{"compound": "OH adsorbed on bare GaP(110)", "system": "coverage 0.80 per nm², intact", "method": "r2SCAN+rVV10", "closest bonding distance of adsorbate O to surface Ga [angstrom]": 1.80, "largest-magnitude change in O-H bond length on adsorption (signed) [angstrom]": -0.009}